rock-salt magnesia, Li–Na complex (Li_{Mg}–Na_{Mg}), charge 0, spin 1, about C2v symmetry, nucleus: Mg with 6 O at 2.03 to 2.13 Å, 2.03 Å from the atom with the most spin, mean of 2 alike; r2SCAN on HSE06 geometries (remark: HSE06, which gave the structure, may spread the hole too far); ²⁵Mg quadrupolar coupling constant CQ -3.92 MHz; local spin population from Voronoi analysis -0.004 electrons